DFT results

1. rhombohedral Sb2Te3 [R-3m], Li on Sb's site, in the growth that favours it most, with chemical potentials relative to the elements of -1.77 eV for Li and -0.33 eV for Sb: r2SCAN+rVV10 with HSE06 band edges (remark: an unsure finite-size correction; not checked against measurements) defect formation energy of the -2 charge state for EF at the valence band edge 0.13 eV, formation energy with the Fermi level at midgap -0.30 eV
2. rhombohedral BaTiO3 [R3m], Si on O's site, in the growth that favours it most, with chemical potentials relative to the elements of -0.73 eV for Si and -5.09 eV for O: r2SCAN with HSE06 band edges (remark: an unsure finite-size correction; not checked against measurements) defect formation energy of the +6 charge state for EF at the valence band edge -13.35 eV, formation energy with the Fermi level at midgap -1.47 eV
3. ordered Mg0.25Zn0.75Se [P-43m, no. 215], Be_Zn center, ordered phase of the alloy, optimal growth conditions for incorporation, chemical potentials of -0.17 eV (Be) and 0 eV (Zn) relative to their elemental references: r2SCAN with HSE06 band edges (remark: not checked against measurements) defect formation energy of the +2 charge state for EF at the valence band edge 0.92 eV, defect formation energy of the 0 charge state for EF at the valence band edge 0.22 eV, formation energy with the Fermi level at midgap 0.22 eV
4. ordered Mg0.5Zn0.5Se [P-4m2, no. 115], Ru_i center, alloy with ordered site occupancies, growth conditions best suited to forming the defect, μ_Ru − μ_Ru(elemental) = 0 eV: r2SCAN+rVV10 with HSE06 band edges (remark: a lower state may be missing; not checked against measurements) defect formation energy of the +2 charge state for EF at the valence band edge 0.57 eV, defect formation energy of the +1 charge state for EF at the valence band edge 1.78 eV, defect formation energy of the 0 charge state for EF at the valence band edge 3.67 eV, defect formation energy of the -1 charge state for EF at the valence band edge 6.56 eV, formation energy with the Fermi level at midgap 3.25 eV